| Compound | Symmetry | Case | Functional | Remark | Result |
|---|---|---|---|---|---|
| TiTlAuAg2Te4 | P-42m | - | mBEEF | - | computed band gap E<sub>g</sub> 1.07 eV |
| Cd<sub>8</sub>S<sub>5</sub>Te<sub>3</sub> | P3m1 | - | PET-MAD-S 1.6 (machine-learned potential) | - | isotropic shear modulus μ (Hill approximation) 15.16 GPa; VRH-averaged elastic modulus E 41.30 GPa; elastic stiffness constant C<sub>11</sub> 72.31 GPa; elastic stiffness constant C<sub>12</sub> 41.17 GPa; elastic stiffness constant C<sub>13</sub> 36.42 GPa; elastic stiffness constant C<sub>33</sub> 76.93 GPa |
| V<sub>3</sub>W<sub>5</sub> | Im-3m | +1.5% isotropic strain within the (110) plane | r²SCAN | - | wavenumber of the lowest-lying optical phonon at the Brillouin zone centre (negative if imaginary) 146.2 cm⁻¹ |
| Cs2TaOF5 | I4mm | - | r²SCAN | - | total (electronic + ionic) dielectric constant 6.1 |
| In3GaO6 | R3 | - | r²SCAN | - | wavenumber of the lowest-lying optical phonon at the Brillouin zone centre (negative if imaginary) 131.6 cm⁻¹; ε<sub>∞</sub> (isotropic average) 4.399; static refractive index n(0) averaged over directions 2.097; birefringence n<sub>∥</sub> − n<sub>⊥</sub> relative to the optic axis -0.052 |
| Mn<sub>3</sub>ZnC | Pm-3m | +2.4% isotropic strain within the (110) plane | MS-B86bl | - | cell volume per atom 12.7 Å^3/atom |
| NbZr2Zn3 | P4/mmm | - | HISS | without LO-TO splitting | highest phonon wavenumber at q = 0 (without LO–TO splitting) 213 cm⁻¹ |
| Fe<sub>5</sub>Al<sub>4</sub>Si | P4/mmm | -1.5% isotropic strain within the (110) plane | PBEsol | - | net magnetic moment μ 0.24 Bohr magnetons per atom |
| strontium orthogermanate (Sr<sub>2</sub>GeO<sub>4</sub>) | I4/mmm | +1.5% isotropic strain within the (001) plane | rigid-ion Morse (force field) | - | cell volume per atom 13.4 Å^3/atom |
| Ti<sub>4</sub>RhAu<sub>7</sub> | C2/m | - | r²SCAN | - | average DOS within approximately ±0.4 eV of the Fermi level 0.753 states/eV per atom; electron spin polarization in an energy window around E<sub>F</sub> 29.52 %; frequency of the highest optical mode at Γ in the computed cell 237.7 cm⁻¹; maximum local spin moment 1.043 μB; E<sub>mix</sub> (ref. TiRh<sub>2</sub> and TiAu<sub>2</sub>, both Cmmm) 19.72 meV atom⁻¹ |
| PdAu | R-3m | - | r²SCAN | doubtful: two programs disagree under PBEsol | cell volume per atom 16.2 Å^3/atom |
| CrFe<sub>2</sub>Ir<sub>9</sub> | P-3m1 | - | HSE06 | - | computed band gap E<sub>g</sub> 0.00 eV |